Crystal & System & Functional & Result \\
\hline
clean MgO(100) & recoil ejection of O from the surface, kick 50° from the outward normal at a random open azimuth to the outermost O, which has 5 O-Mg bonds to the surface, 1.41 nm² cell at 0 K, single trajectory after a 13.41 eV recoil & r2SCAN molecular dynamics & magnetic moment within the O's atomic spheres (at 6.56 fs) 0.00 μB; magnetic moment within the O's atomic spheres (at 13.24 fs) 0.00 μB; magnetic moment within the O's atomic spheres (at 19.88 fs) 0.53 μB; magnetic moment within the O's atomic spheres (at 26.22 fs) 0.66 μB; magnetic moment within the O's atomic spheres (at 34.51 fs) 0.72 μB; magnetic moment within the O's atomic spheres (at 43.84 fs) 0.93 μB \\
initially bare Al(111), then modified (added O: 7.3 per nm²) & recoil ejection of O from the surface, kick along the outward normal to the O atom, which has 3 O-Al bonds to the surface and is outermost, 0.83 nm² cell at 0 K, one trajectory after a recoil of 10.56 eV & r2SCAN molecular dynamics & magnetic moment within the O's atomic spheres (at 57.34 fs) 1.26 μB; magnetic moment within the O's atomic spheres (at 72.28 fs) 1.29 μB; magnetic moment within the O's atomic spheres (at 88.89 fs) 1.31 μB \\